DFT results

| Formula | Symmetry | Functional | Theoretical energy difference ΔE (absorption onset minus band gap) [eV] | Lowest photon energy with direct absorption coefficient α_dir ≥ 10 μm⁻¹ [eV] | Direct-transition absorption coefficient α(589 nm) [per μm] | Ideal solar cell efficiency η (thickness L = 0.5 μm, direct absorption) [%] |
|---|---|---|---|---|---|---|
| CuMgPt2O6 | Cmmm | r²SCAN shifted to the HSE06 gap | 0.38 | 3.38 | 0.00 | 7.9 |
| trigonal KO6OsTe | P312, #149 | r²SCAN shifted to the HSE06 gap | 0.08 | 2.41 | 0.00 | 18.1 |